DFT results

Formula; Method; Remark; Nearest-neighbor Cu distance at the saddle point of the minimum-barrier hop [angstrom]; Adatom height at the transition state of the easiest hop, relative to the clean surface's outermost atom [angstrom]; q_Bader(TS), lowest-barrier hop [e]; Magnitude of the adatom's Hirshfeld magnetic moment (spin only) at the easiest hop's transition state [μ_B]
lone Mo adatom on the Ti-alloyed Cu(111) surface, with Ti in 25% of top-layer sites; r2SCAN+rVV10; "the program warned about an electronic state; the added element's arrangement is assumed"; 2.28; 1.45; -0.25; 0.21